With DFT-r2SCAN, we obtain for Ir₂AgZn₃ (space group Cmmm, no. 65) a ratio of absorption cross-section to particle volume for a small sphere suspended in water at wavelengths of 400 to 700 nm of 18 μm²/μm³ and a ratio of absorption cross-section to particle volume for a small sphere suspended in water at wavelengths of 700 to 1350 nm of 5.1 μm²/μm³.

Calculations on La6Rh2IrN (space group R3) with DFT-r2SCAN yield a ratio of absorption cross-section to particle volume for a small sphere suspended in water at wavelengths of 400 to 700 nm of 14 μm²/μm³ and a ratio of absorption cross-section to particle volume for a small sphere suspended in water at wavelengths of 700 to 1350 nm of 6.6 μm²/μm³.

With r²SCAN+rVV10, we obtain for LaTe₂ (space group P4/nmm, no. 129) a ratio of absorption cross-section to particle volume for a small sphere suspended in water at wavelengths of 400 to 700 nm of 11 μm²/μm³ and a ratio of absorption cross-section to particle volume for a small sphere suspended in water at wavelengths of 700 to 1350 nm of 14 μm²/μm³.

With DFT-r2SCAN, we obtain for MgRuB₄ (space group Pbam, no. 55) a ratio of absorption cross-section to particle volume for a small sphere suspended in water at wavelengths of 400 to 700 nm of 14 μm²/μm³ and a ratio of absorption cross-section to particle volume for a small sphere suspended in water at wavelengths of 700 to 1350 nm of 5.3 μm²/μm³.

Calculations on TaCu₂Zn₃ (space group P4/mmm, no. 123) with DFT-r2SCAN yield a ratio of absorption cross-section to particle volume for a small sphere suspended in water at wavelengths of 400 to 700 nm of 18 μm²/μm³ and a ratio of absorption cross-section to particle volume for a small sphere suspended in water at wavelengths of 700 to 1350 nm of 5.2 μm²/μm³.

With DFT-r2SCAN, we obtain for LaMgIr₂Ge₂ (space group P3̄m1, no. 164) a ratio of absorption cross-section to particle volume for a small sphere suspended in water at wavelengths of 400 to 700 nm of 21 μm²/μm³ and a ratio of absorption cross-section to particle volume for a small sphere suspended in water at wavelengths of 700 to 1350 nm of 6.2 μm²/μm³.

Calculations on BaNiRh2 (space group R-3m) with DFT-r2SCAN yield a ratio of absorption cross-section to particle volume for a small sphere suspended in water at wavelengths of 400 to 700 nm of 16 μm²/μm³ and a ratio of absorption cross-section to particle volume for a small sphere suspended in water at wavelengths of 700 to 1350 nm of 2.8 μm²/μm³.

Calculations on ZrGa₂ (space group I4₁/amd, no. 141) with DFT-r2SCAN yield a ratio of absorption cross-section to particle volume for a small sphere suspended in water at wavelengths of 400 to 700 nm of 11 μm²/μm³ and a ratio of absorption cross-section to particle volume for a small sphere suspended in water at wavelengths of 700 to 1350 nm of 4.9 μm²/μm³.

Calculations on Mg2Sn3 (space group Imma) with DFT-r2SCAN yield a ratio of absorption cross-section to particle volume for a small sphere suspended in water at wavelengths of 400 to 700 nm of 21 μm²/μm³ and a ratio of absorption cross-section to particle volume for a small sphere suspended in water at wavelengths of 700 to 1350 nm of 0.87 μm²/μm³.

Calculations on Ba₂IrIn₆ (space group P3̄m1, no. 164) with DFT-r2SCAN yield a ratio of absorption cross-section to particle volume for a small sphere suspended in water at wavelengths of 400 to 700 nm of 19 μm²/μm³ and a ratio of absorption cross-section to particle volume for a small sphere suspended in water at wavelengths of 700 to 1350 nm of 5.0 μm²/μm³.

With r²SCAN+rVV10, we obtain for SrRh₄Bi₁₂ (space group Im3̄, no. 204) a ratio of absorption cross-section to particle volume for a small sphere suspended in water at wavelengths of 400 to 700 nm of 12 μm²/μm³ and a ratio of absorption cross-section to particle volume for a small sphere suspended in water at wavelengths of 700 to 1350 nm of 3.3 μm²/μm³.

Calculations on YScIn₂Te₄ (space group P2/m, no. 10) with r²SCAN+rVV10 yield a ratio of absorption cross-section to particle volume for a small sphere suspended in water at wavelengths of 400 to 700 nm of 6.3 μm²/μm³ and a ratio of absorption cross-section to particle volume for a small sphere suspended in water at wavelengths of 700 to 1350 nm of 0.84 μm²/μm³.